Calculated properties

## orthorhombic C2HfNb2 in #71
r²SCAN results
shear modulus of elasticity: 138 GPa
Young modulus: 341 GPa

## orthorhombic B4W3 in #65
GGA-PBEsol results
formation enthalpy: -0.2 eV per atom

## monoclinic LuNbO3 in #4
r2SCAN with independent particles and HSE06's gap, at 589 nm results
Δn at 589 nm (for hν < direct Eg): 1.185
real part of the refractive index at 589 nm (provided the direct gap exceeds the photon energy): 2.92

## rhombohedral MoO6TiZn in #146
r2SCANh results
high-frequency dielectric constant: 4.74
wavenumber of the lowest optical phonon at the Γ point: 158 cm-1
frequency of the highest optical mode at the Γ point (LO–TO splitting included): 895 cm-1

## cubic Br2Hg in #205
r2SCAN+rVV10 results
net spin moment: 0.0 μB per atom

## orthorhombic MoSi4Ti in #22
GGA-PBEsol results
phonon-limited electrical resistivity at 300 K in the lowest-resistivity direction: 21.64 μΩ·cm
ratio of the largest to the smallest principal resistivity: 1.22
resistivity due to phonon scattering at 77 K, calculated with Ziman's formula: 1.86 μΩ·cm
temperature coefficient of resistivity (TCR) due to electron-phonon scattering at 300 K: 0.416 % per K
Drude transport lifetime τtr at T = 300 K: 18.2 fs
plasma frequency (PBEsol): 3.34 eV

## orthorhombic Ag2BaTe2(111) surface in #62
r2SCAN+rVV10 results
surface energy γ: 0.6 J/m2

## orthorhombic Hf2MoSn3Ta6(131) surface in #66
r²SCAN results
surface energy γ: 2.0 J/m2

## tetragonal N2NbO2P in #109, temperature: 300
r²SCAN results
κL along c at 300 K (r2SCAN-BTE): 23.29 W/(m·K)

## 4H-Ge in P63/mmc, (11-23) surface
r²SCAN results
surface energy γ: 1.2 J/m2
lab value: Ge (Fd-3m): surface energy = 1.06 J/m² ({111} implied)

## Zn3As2Se6 in I-43m, temperature: 900, bands: hse06, carriers: electrons, doping: 19
strained cells' stresses (r2SCAN) results
longitudinal elastic stiffness given to AMSET: 50 GPa

## LaAgO2 in R-3m
r²SCAN results
αV/3 at 300 K (r2SCAN, full QHA): 2.6 ppm/°C
absolute ratio of negative- to positive-Grüneisen mode contributions to thermal expansion at 300 K, calculated with r²SCAN: 60 %

## KCuIn2O4 in P-3m1
r2SCAN+U results
D_calc: 5.84 g/cm3
decomposition energy ΔEd (compound minus competing phases): 5 meV atom⁻¹

## rhombohedral Fe5O8Ti in #166
r²SCAN results
net spin moment: 0.2 μB per atom

## Bi2OS2 in P4/nmm, carriers: holes
a model fitted to full electron-phonon transport (PBEsol, on bands fitted to HSE06's, with spin-orbit coupling) results
peak directionally averaged thermoelectric power factor for holes, predicted by a model fit to full matrix elements: 21 μW/(cm K²)

## cubic Ag5Ca in #216
GGA-PBEsol results
net spin moment: 0.0 μB per atom